Calculated properties

ordered Mg0.5Hg0.5Se0.75S0.25 (Pm, monoclinic)
functional: HSE06
E_f: -0.85 eV atom⁻¹

TaC2 (P6/mmm, hexagonal)
functional: vdW-DF-C09
E_f: 1.22 eV atom⁻¹

LaNiAl (C2/m, monoclinic)
functional: GGA-PBEsol
E_f: -0.52 eV atom⁻¹

MoPt2Se5Te (Cm, monoclinic)
functional: r2SCAN+rVV10
E_f: -0.35 eV atom⁻¹